First-principles data

At the a mean-field microkinetic model on optB88-vdW//rev-vdW-DF2 (worse than guessing on published processes) level, thermally activated (plasma-free) ALD of MoSi2 on tetragonal MoSi2(112) with Si termination, exposures in the order MoCl5, SiHCl3, H2 (doses: 10 Pa for 2 s then 100 Pa for 10 s then 100 Pa for 10 s, with 5 s purges) (remark: this model missed its lab check; some by-products' volatility is assumed; saturation is unsure, as dense layers rebuild the surface; no growth of MoSi2, with solid MoCl2 favoured; that may be false, as this functional puts deposition too far uphill; not yet steady) shows a net Mo growth per cycle (100 °C) of 0.00 atoms/nm² and a net Si growth per cycle (100 °C) of -0.013 atoms/nm².
According to a mean-field microkinetic model on RPBE//rev-vdW-DF2 (worse than guessing on published processes), molybdenum thermal ALD on the Mo(110) surface by alternating MoCl4 and Si2H6 pulses (doses: 10 Pa for 2 s then 100 Pa for 10 s, with 5 s purges) (remark: this model missed its lab check; some by-products' volatility is assumed; no growth of Mo, with solid MoSi2 favoured; that may be false, as this functional puts deposition too far uphill; not yet steady) has a net Mo growth per cycle (100 °C) of 0.057 atoms/nm².
At the a mean-field microkinetic model on rev-vdW-DF2 (worse than guessing on published processes) level, Mo(PF3)6/Si2H6 thermal ALD of Mo3Si (Mo(PF3)6 dosed first) on Si-terminated Mo3Si(110) (doses: 10 Pa for 2 s then 100 Pa for 10 s, with 5 s purges) (remark: this model missed its lab check; no growth of Mo3Si; that may be false, as this functional puts deposition too far uphill) shows a net Mo growth per cycle (400 °C) of 0.00 atoms/nm² and a net Si growth per cycle (400 °C) of 0.00 atoms/nm².